- Cr diffusion along the Σ5(310)[001] STGB in fcc Au: r2SCAN (remark: this method missed its lab check) Cr_Au–V_Au pair migration barrier along [1-30] 0.72 eV